DFT results

| compound | symmetry | system | functional | remark | result |
|---|---|---|---|---|---|
| ZrIrBi | F-43m | holes | HSE06 + spin-orbit coupling | - | Seebeck coefficient (1e+18 cm⁻³ doping, 300 K) 478 μV K⁻¹; Seebeck coefficient (1e+19 cm⁻³ doping, 300 K) 283 μV K⁻¹; Seebeck coefficient (1e+20 cm⁻³ doping, 300 K) 116 μV K⁻¹; Seebeck coefficient (1e+21 cm⁻³ doping, 300 K) 47 μV K⁻¹ |
| orthorhombic K2PdSe2 | Immm | conduction electrons | HSE06 + spin-orbit coupling | - | Seebeck coefficient (1e+18 cm⁻³ doping, 300 K) -602 μV K⁻¹; Seebeck coefficient (1e+19 cm⁻³ doping, 300 K) -404 μV K⁻¹; Seebeck coefficient (1e+20 cm⁻³ doping, 300 K) -210 μV K⁻¹; Seebeck coefficient (1e+21 cm⁻³ doping, 300 K) -47 μV K⁻¹ |
| tetragonal Ag2GaBO4 | I-4 | conduction electrons | r2SCAN + spin-orbit coupling | The undoped crystal's own electrons and holes change the coefficient by 10 μV/K or more up to 10¹⁸ per cm³ at 900 K, and the second set's often at heavier doping and lower temperature too. Those values hang on the gap, and on giving electrons and holes the same relaxation time. r2SCAN usually makes a gap too narrow. HSE06 gives these bands a gap of 2.03 eV | Seebeck coefficient (1e+18 cm⁻³ doping, 300 K) -346 μV K⁻¹; Seebeck coefficient (1e+19 cm⁻³ doping, 300 K) -163 μV K⁻¹; Seebeck coefficient (1e+20 cm⁻³ doping, 300 K) -47 μV K⁻¹ |
| tetragonal La3MoN5 | I4/mcm | p-type transport | r2SCAN + spin-orbit coupling | The undoped crystal's own electrons and holes change the coefficient by 10 μV/K or more up to 10¹⁹ per cm³ at 900 K, and the second set's often at heavier doping and lower temperature too. Those values hang on the gap, and on giving electrons and holes the same relaxation time. r2SCAN usually makes a gap too narrow. HSE06 gives these bands a gap of 1.48 eV | Seebeck coefficient (1e+18 cm⁻³ doping, 300 K) 647 μV K⁻¹; Seebeck coefficient (1e+19 cm⁻³ doping, 300 K) 450 μV K⁻¹; Seebeck coefficient (1e+20 cm⁻³ doping, 300 K) 259 μV K⁻¹; Seebeck coefficient (1e+21 cm⁻³ doping, 300 K) 101 μV K⁻¹ |